{"formula": "self-trapped holes (a peroxide at charge +2) in amorphous Ga-Zn oxide (Ga:Zn = 1:1)", "case": "on atoms within a few Å of an O site at the top of the valence band, originally bonded to Ga at 1.85 Å, Zn at 1.92 Å, Zn at 2.04 Å", "xc": "r2SCAN", "remark": "a learned potential made the glass; not checked against measurements, and a related check on crystals missed; a single hole may be bound too weakly; one site in one model; a lower form of another sort isn't counted; the holes would rather be in the valence band", "transition level below conduction band (+1/0) [eV]": 1.98, "transition level above valence band (+1/0) [eV]": -0.08}
{"formula": "oxygen vacancy in amorphous indium–tin oxide (In:Sn atomic ratio 9:1)", "case": "mean over 8 sites with 3 In + 1 Sn around the O site", "xc": "HSE06", "remark": "a learned potential made the glass; not checked against measurements; the RPA puts such levels lower in energy; some of its traps are shallow in r2SCAN, and may ionise in a larger cell; leaves out sites that trap nothing; at some sites another trap is over 1 eV lower", "transition level below conduction band (+2/0, with both charges kept at one site) [eV]": -0.49}
{"formula": "O_i in a-In-Ga-Zn-O (In:Ga:Zn = 3:1:1)", "case": "at a site where it rests at charge 0 as a peroxide ion, with O bonded to In at 2.26 Å, In at 2.29 Å, In at 2.31 Å, and O bonded to In at 2.27 Å, In at 2.28 Å", "xc": "DD-PBE0", "remark": "a learned potential made the glass; not checked against measurements, and a related check on crystals missed; a single hole may be bound too weakly; one site in one model; includes a lasting rearrangement of the glass", "transition level below conduction band (-1/-2) [eV]": 0.81, "transition level above valence band (-1/-2) [eV]": 1.98}
{"formula": "ferroelectric LiTaO3", "sg": "R3c, #161", "case": "H_O", "xc": "HSE06", "remark": "the host's gap is unsure; this method missed its lab check", "transition level below conduction band (+1/0) [eV]": 0.43}